| Formula | Space group | System | Method | Remark | Result |
|---|---|---|---|---|---|
| NiPdIn2 | Pmm2 | - | PBEsol | - | density of states within about 0.4 eV of the Fermi level 0.416 states/eV per atom; energy relative to the Pmmm order 2.148 meV/atom |
| SbTeSe4 | C2/c | +1.5% biaxial strain in the (001) plane | HSE06+D3(BJ) | - | density of states within about 0.4 eV of the Fermi level 0.327 states/eV per atom |
| BaCa2Ag3O6 | C2/m | at the lattice parameters of BaSr2Ag3O6 | rSCAN | - | density of states within about 0.4 eV of the Fermi level 0.164 states/eV per atom |
| ordered Zr0.5Ti0.5Ir2Cu | P4/mmm | at 6 GPa | SOGGA | - | density of states within about 0.4 eV of the Fermi level 0.714 states/eV per atom |
| tin ditelluride | Pa-3 | (111)-plane biaxial strain: -3% | PBEsol | doubtful | density of states within about 0.4 eV of the Fermi level 0.508 states/eV per atom |
| PdPt3Se8 | R-3 | +2.4% biaxial strain in the (0001) plane | r2SCAN+SOC | - | density of states within about 0.4 eV of the Fermi level 0.630 states/eV per atom |
| CoNiAgAl3 | I4/mmm | I4/mmm ordering, 100% unlike pairs | TM | - | density of states within about 0.4 eV of the Fermi level 0.519 states/eV per atom |
| LaCuSe3 | R-3c | - | v2-sregTM | - | density of states within about 0.4 eV of the Fermi level 0.405 states/eV per atom |
| LiScPdGe | P4/nmm | - | r²SCAN | doubtful | density of states within about 0.4 eV of the Fermi level 0.377 states/eV per atom |
| Ta8Nb2Pt | C2/m | - | vdW-DF3-opt1 | - | density of states within about 0.4 eV of the Fermi level 0.941 states/eV per atom |
| CrRu2MgZn | Pmmn | (100)-plane biaxial strain: +2.25% | optB88-vdW | - | density of states within about 0.4 eV of the Fermi level 0.809 states/eV per atom |
| Mo2As2P | Cm | - | MVS | - | density of states within about 0.4 eV of the Fermi level 0.249 states/eV per atom |
| NbW2Mo8 | C2/m | - | HSE03 | - | density of states within about 0.4 eV of the Fermi level 0.433 states/eV per atom |
| ordered Sc4Pt2CuZn0.5Cd0.5 | P2/m | - | HISS | - | density of states within about 0.4 eV of the Fermi level 0.427 states/eV per atom |
| BaYSi4 | P6/mmm | - | WC | - | density of states within about 0.4 eV of the Fermi level 0.474 states/eV per atom |
| PtNi6AgAl8 | Cmmm | - | optB88-vdW | - | density of states within about 0.4 eV of the Fermi level 0.369 states/eV per atom |